Calculated properties

When an isolated pair of neutral Ca and Mn atoms (lowest electronic state found, spin-unrestricted) is calculated with scalar-relativistic MP2 (remark: less sure, as one determinant describes the pair poorly; unlike r2SCAN's), the 2M_S at R = 2 Å is 5, the 2M_S at R = 2.2 Å is 5, the 2M_S at R = 2.4 Å is 7 and the 2M_S at R = 2.6 Å is 7.